Simulation summary

r²SCAN+rVV10 run on α-cristobalite SiO2(101) with 4.9 single silanols per nm², band of the O-H stretch of weakly hydrogen-bonded OH bonded to Si (one mode per cell) at the reacting site before the step O-H* + InMe3 → O-InMe2* + CH4, 1.6 nm² cell finished: d_avg of the bonds involved in the stretching mode = 0.968 Å, Cartesian IFC between the bonded atoms in the bond direction = 47.1 eV/Å², H···O hydrogen bond distance = 2.30 Å